| crystal | symmetry | case | method | remark | A_iso(¹¹⁵In) [MHz] | ¹¹⁵In dipolar hyperfine coupling T (A∥ = A_iso + 2T) [MHz] |
|---|---|---|---|---|---|---|
| cubic indium oxide | - | Al(In)–Ga(In) center, charge +1, spin 1/2, on the In site with 6 O at a mean 2.18 Å and the In site with 6 O at a mean 2.19 Å, about C1 symmetry, nucleus: In with 6 O at 2.09 to 2.36 Å, 4.77 Å from the atom with the most spin | DD-PBE0 on HSE06 geometries | the isotropic part lacks core polarization | -44.5 | 2.11 |
| zinc-blende InP | F-43m | O on P's site next to interstitial H, charge +1, spin 1/2, about C3v symmetry, nucleus: In with 1 O at 2.39 Å, 3 P at 2.52 to 2.55 Å and 1 H at 2.70 Å, 2.7 Å from the atom with the most spin, mean of 3 alike | PBEsol on HSE06 geometries | this charge is never the stable one; the isotropic part lacks core polarization | 61.8 | 12.8 |